Simulation summary

crystal	space group	theory	mean atoms-in-molecules (AIM) charge on Ti [e]	mean atoms-in-molecules (AIM) charge on Ni [e]	mean atoms-in-molecules (AIM) charge on C [e]
TiNiC	P$\bar{6}$2m	r²SCAN	1.59	-0.05	-1.54